Simulation summary

Q: What does DFT-PBEsol give for TaRh in #129?
A: The heat of formation is -0.4 eV atom⁻¹.